Computed values

reaction ZrO(OH)$_2$(g) + e⁻ → ZrO(OH)⁺(g) + OH⁻(g) + e⁻ / ωB97M-V//ωB97X-D3(BJ) (remark: not checked against measurements) / E$_{th}$ (thermochemical, 0 K): 10.22 eV
dissociation of adsorbed CCHCHCHCHCC into adsorbed CCCHCHCHCC and H on Mo(110) / rev-vdW-DF2 (remark: this method missed its lab check) / energy barrier for the surface reaction from the adsorbed initial state: 0.94 eV
oxygen–iron neutral-atom pair in isolation, zero of energy at infinitely separated atoms, lowest electronic state obtained / scalar-relativistic r²SCAN (remark: not checked against measurements) / E$_{int}$ at R = 0.9 Å: 34.65 eV / E$_{int}$ at R = 1 Å: 18.51 eV / E$_{int}$ at R = 1.1 Å: 8.501 eV / E$_{int}$ at R = 1.2 Å: 1.860 eV / E$_{int}$ at R = 1.3 Å: -1.979 eV / E$_{int}$ at R = 1.4 Å: -3.988 eV
loss of one H atom from adsorbed CH$_2$OH to the surface, forming CHOH* and H*, on Al-terminated Al$_3$Ti(110) / rev-vdW-DF2 (remark: this method missed its lab check) / energy barrier for the surface reaction from the adsorbed initial state: 1.01 eV
SiH$_3$CH$_3$_ad → SiH$_2$CH$_3$_ad + H_ad on IrSi (011) (Si-terminated, axes b < a < c) / rev-vdW-DF2 (remark: this method missed its lab check; the saddle has no imaginary mode on a rigid slab; it probably has a faster way to split; the saddle is mainly another motion than the bond's breaking) / energy barrier for the surface reaction from the adsorbed initial state: 0.04 eV / transition-state energy referenced to the vapor-phase reactant: -0.35 eV
V_O with added N near the a-SiO$_2$/a-InGaZnO$_4$ interface, distance from interface 1 into the amorphous InGaZnO$_4$: 2.2 Å / HSE06 hybrid DFT (remark: one site in one model; a metastable level; the glass itself may hold the carrier; a nearby site is lower; a lower state of another sort isn't counted; includes a wider rearrangement of the stack; an unsure charge correction; this method missed its lab check) / thermodynamic transition level ε(+4/+3) relative to the valence band maximum of amorphous InGaZnO$_4$: 1.88 eV
amorphous Ga-Zn-O with Ga:Zn = 1:1, Zn atom (neighbours O at 1.92, 1.98, 2.05 and 2.17 Å; nearest metal Ga at 2.82 Å; 2.34 Å from the defect) at an O vacancy holding one H (charge 0; as H on metal; the missing O was bonded to 1 Ga and 2 Zn; nearest metals Ga at 1.6 Å, Zn at 1.7 Å, Zn at 2.3 Å, Ga at 3.2 Å and Ga at 3.4 Å) / HSE06 on r²SCAN geometries (remark: not checked against measurements; a learned potential made the glass; the isotropic part lacks core polarization; this form is never the stable one in HSE06) / A$_{iso}$(⁶⁷Zn): -3.5 MHz / smallest-magnitude principal component of the zinc-67 hyperfine interaction: -2.2 MHz / ⁶⁷Zn hyperfine principal value (intermediate in magnitude): -4.0 MHz / largest-magnitude principal value of the ⁶⁷Zn hyperfine tensor: -4.2 MHz
an isolated pair of neutral H and Ca atoms, lowest electronic state found, spin-unrestricted / scalar-relativistic r²SCAN / number of unpaired electrons (n$_α$ − n$_β$) at r = 1.5 Å: 1
CoO (space group R3m) / RPBE//rev-vdW-DF2 (remark: not checked against measurements; has imaginary modes; open d shells are described poorly without a U) / enthalpy of formation at 298 K from solid Co and O$_2$ gas at 1 bar (harmonic approximation): -0.618 eV/atom
aqueous cleavage of the Zn-O bond of Zn(OH)(H2O)2-OGa(OH)2(H2O) (a cluster model of an oxide of In, Ga, Zn or Sn, such as IGZO or ITO) by acid hydrolysis with H3O⁺, 3 more waters included explicitly, 1 mol dm⁻³ etchant, proceeds by hydrolysis / ωB97M-V/SMD//B3LYP-D4 (remark: this method missed its lab check; the metal has fewer neighbors than in many solids, so may react far more easily than its film; the metal may hold too few waters; ωB97M-V's barriers on metals are below measured ones; forms with a further bridge, which can be much lower, were left out) / gas-phase electronic energy term in the Gibbs free energy barrier ΔG‡ at 25 °C: 43.8 kJ mol⁻¹ / solvation part of ΔG$_{act}$ (continuum model, T = 25 °C): -18.9 kJ mol⁻¹ / zero-point vibrational energy (ZPVE) contribution to the Gibbs energy of activation at 25 °C: -4.5 kJ mol⁻¹ / thermal enthalpy correction to ΔG‡ (excluding ZPE) at 25 °C: -1.9 kJ mol⁻¹ / activation entropy term −TΔS‡ at 25 °C: 2.5 kJ mol⁻¹
bare Cu(100), etch step CCl4(g) → CCl3 (on 4 Cu) + Cl (on 4 Cu), where the CCl3 is held only through its Cl, with no bond from its C to the surface (CCl4 breaking its C-Cl bond), 1.01 nm² cell / r²SCAN+rVV10 (remark: not checked against measurements; a far lower form of the product probably exists) / energy change from the separated reactants to the product: -2.17 eV
amorphous In-Ga-Zn oxide (In:Ga:Zn = 5:1:6), 10 non-hydroxyl O atoms (those within 4 Å of the defect) at interstitial H (charge +1; as a hydroxyl; nearest metals Zn at 2.5 Å, Zn at 2.6 Å, In at 2.6 Å, In at 2.6 Å and In at 2.8 Å) / r2SCAN meta-GGA (remark: not checked against measurements; a learned potential made the glass; without the cell's charged background, about 0.2 eV higher per unit of positive charge) / average initial-state O 1s core-level binding energy shift relative to the same atoms in the defect-free structure: 0.04 eV